Task: estimate the r2SCAN result for Si₃₁P (space group I4̄3m, cubic).
Answer: rigidity modulus 52 GPa and Young's modulus E 133 GPa